the gas-phase dissociative electron attachment e⁻ + IrCp(PF3) → IrCp⁻ + PF3 / PBE0-D3(BJ)//ωB97X-D3(BJ) (remark: not checked against measurements; a ground state's spin is unsure) / thermochemical threshold energy at 0 K 1.84 eV
amorphous oxide of In and Zn in the atomic ratio 1:1, H atom (neighbours Zn at 1.71 Å (which has 3 O), Zn at 1.74 Å (4 O), In at 2.35 Å (3 O); nearest O at 2.82 and 2.83 Å) at an O vacancy holding one H (charge -1; as H on metal; the missing O was bonded to 1 In and 3 Zn; nearest metals Zn at 1.8 Å, Zn at 2.1 Å, In at 2.2 Å, Zn at 2.4 Å and Zn at 3.3 Å) / LAK on r2SCAN geometries (remark: such values missed their lab check, which had only other elements; a learned potential made the glass; it may ionize in a larger cell; metals trap two of the electrons, and in HSE06 such forms are almost never as stable as charge +1) / quadrupole coupling C_Q of ²H 0.045 MHz / field-gradient asymmetry η 0.77
the reaction W(N(CH3)2)2* → W(CH3NCH2)(N(CH3)2)* + H* on Si-terminated tetragonal WSi2(112) / RPBE//rev-vdW-DF2 / activation barrier from the adsorbed reactant 0.78 eV
the gas-phase ion-pair formation e⁻ + SiH2(OH2) → SiH(OH2)⁺ + H⁻ + e⁻ / CCSD(T)//ωB97X-D3(BJ) (remark: not checked against measurements) / thermochemical threshold energy at 0 K 8.93 eV